Formula	Symmetry	Method	Theoretical smallest valence-to-conduction band separation at the same k-point [eV]
orthorhombic GdCrON	No. 29	HSE	1.78
triclinic Li2AlVO4	No. 2	HSE	3.01